First-principles data

SnSe [P6₃/mmc, No. 194]
functional: LDA
remark: doubtful: it includes the strain energy of another functional's geometry
energy relative to the Pnma phase: 64.53 meV/atom

NiGe [F4̄3m, No. 216]
functional: PBE
remark: doubtful: it includes the strain energy of another functional's geometry
energy relative to the Pnma phase: 584.6 meV/atom

GeSe [P6₃/mmc, No. 194]
functional: r²SCAN
remark: doubtful: it includes the strain energy of another functional's geometry
energy relative to the Pnma phase: 127.4 meV/atom

IrSi [F4̄3m, No. 216]
functional: WC
remark: doubtful: it includes the strain energy of another functional's geometry
energy relative to the Pnma phase: 618.2 meV/atom

BaSi₂ [I4/mmm, No. 139]
functional: PET-OMat-S (machine-learned potential)
energy relative to the Pnma phase: 293.6 meV/atom

PtSi [Pm3̄m, No. 221]
functional: SevenNet-0 (machine-learned potential)
energy relative to the Pnma phase: 388.5 meV/atom

tetragonal SrZrO₃ [I4/mcm, No. 140]
functional: PBEsol
energy relative to the Pnma phase: 11.35 meV/atom